Simulation summary

Cd2Hg3S3Se2 in Imm2, (010) surface, 6.3 Å film; HSE06; mean nearest-neighbor separation: 2.528 Å; slab thickness between the outermost nuclei: 4.638 Å; minimum interatomic distance: 2.472 Å
Bi2SnGa2(1 0 1) slab in I4/mmm, 3.7 Å thick film; PBEsol; mean nearest-neighbor separation: 2.971 Å; slab thickness between the outermost nuclei: 2.752 Å; minimum interatomic distance: 2.928 Å
Y2PtAg in P4/mmm, (110) surface, 9.9 Å film; r2SCAN; mean nearest-neighbor separation: 2.898 Å; slab thickness between the outermost nuclei: 7.605 Å; minimum interatomic distance: 2.831 Å
ZrCuNaTe3(1 0 0) slab in Pnma, 22.1 Å thick film; r2SCAN; mean nearest-neighbor separation: 2.801 Å; slab thickness between the outermost nuclei: 20.00 Å; minimum interatomic distance: 2.601 Å
Ga3VTi4(1 0 1) slab in I4/mcm, 11.0 Å thick film; r2SCAN (remark: doubtful); mean nearest-neighbor separation: 2.596 Å; slab thickness between the outermost nuclei: 9.946 Å; minimum interatomic distance: 2.428 Å
ordered K0.6Na0.4I(0 1 0) slab in Immm, 13.7 Å thick film; HSE06; mean nearest-neighbor separation: 3.360 Å; slab thickness between the outermost nuclei: 10.88 Å; minimum interatomic distance: 3.195 Å
TaHf2VC4(11-20) slab in R-3m, 4.7 Å thick film; r2SCAN; mean nearest-neighbor separation: 2.125 Å; slab thickness between the outermost nuclei: 3.211 Å; minimum interatomic distance: 2.028 Å
SnCu8(0 0 1) slab in I4/mmm, 5.6 Å thick film; r2SCAN; mean nearest-neighbor separation: 2.499 Å; slab thickness between the outermost nuclei: 4.148 Å; minimum interatomic distance: 2.470 Å
ScTiCo2, (110) film, about 8 Å thick, with Lu for the outermost Sc; PBEsol; mean nearest-neighbor separation: 2.464 Å; geometric thickness (center to center of the outermost atoms): 7.079 Å; distance from a substituted site to the nearest host atom in the film: 2.801 Å
AgBa2LiP2(11-20) slab in P-6m2, 8.9 Å thick film; HSE06; mean nearest-neighbor separation: 2.698 Å; slab thickness between the outermost nuclei: 6.795 Å; minimum interatomic distance: 2.361 Å
CuPtZr4(1 1 0) slab in P4/mmm, 4.6 Å thick film; r2SCAN; mean nearest-neighbor separation: 2.650 Å; slab thickness between the outermost nuclei: 2.284 Å; minimum interatomic distance: 2.616 Å
MnGe (manganese monogermanide) in P6/mmm, (10-10) surface, 15.9 Å thick film; r2SCAN; mean nearest-neighbor separation: 2.501 Å; slab thickness between the outermost nuclei: 14.54 Å; minimum interatomic distance: 2.453 Å
SnRuCe(0 0 1) slab in C2/m, 14.4 Å thick film; r2SCAN; mean nearest-neighbor separation: 2.382 Å; slab thickness between the outermost nuclei: 12.70 Å; minimum interatomic distance: 2.139 Å
Sc5GeTe4(1 0 0) slab in I4/m, 4.6 Å thick film; r2SCAN; mean nearest-neighbor separation: 2.767 Å; slab thickness between the outermost nuclei: 4.202 Å; minimum interatomic distance: 2.683 Å
V2Nb2C3(0 0 1) slab in C2/m, 10.0 Å thick film; r2SCAN; mean nearest-neighbor separation: 2.021 Å; slab thickness between the outermost nuclei: 8.228 Å; minimum interatomic distance: 1.895 Å
AgInSe2 (silver indium selenide) in P3m1, (11-20) surface, 6.4 Å thick film; r2SCAN; mean nearest-neighbor separation: 2.551 Å; slab thickness between the outermost nuclei: 5.096 Å; minimum interatomic distance: 2.475 Å
Pd3Co5(11-20) slab in P3m1, 6.5 Å thick film; PBEsol; mean nearest-neighbor separation: 2.406 Å; slab thickness between the outermost nuclei: 5.476 Å; minimum interatomic distance: 2.297 Å
SrAs2O6(10-11) slab in P6_3/mcm, 3.9 Å thick film; HSE06; mean nearest-neighbor separation: 1.778 Å; slab thickness between the outermost nuclei: 4.105 Å; minimum interatomic distance: 1.625 Å
AgGeSiP3 in Cm, (010) surface, 7.5 Å film; r2SCAN; mean nearest-neighbor separation: 2.284 Å; slab thickness between the outermost nuclei: 6.718 Å; minimum interatomic distance: 2.192 Å
Al2FeRu(1 1 0) slab in Fm-3m, 8.3 Å thick film; PBEsol; mean nearest-neighbor separation: 2.513 Å; slab thickness between the outermost nuclei: 6.433 Å; minimum interatomic distance: 2.505 Å
ordered FrBr0.4I0.6(1 1 0) slab in C2/m, 10.1 Å thick film; HSE06; mean nearest-neighbor separation: 3.607 Å; slab thickness between the outermost nuclei: 9.257 Å; minimum interatomic distance: 3.425 Å
WVTi(1 0 0) slab in P4/nmm, 9.3 Å thick film; r2SCAN; mean nearest-neighbor separation: 2.597 Å; slab thickness between the outermost nuclei: 7.727 Å; minimum interatomic distance: 2.501 Å
Au2YMg(10-10) slab in P6_3/mmc, 8.0 Å thick film; r2SCAN; mean nearest-neighbor separation: 2.777 Å; slab thickness between the outermost nuclei: 6.501 Å; minimum interatomic distance: 2.679 Å
Al2FeLiO6(0 1 0) slab in C2/m, 16.8 Å thick film; HSE06 (remark: not the ground state); mean nearest-neighbor separation: 1.855 Å; slab thickness between the outermost nuclei: 15.30 Å; minimum interatomic distance: 1.757 Å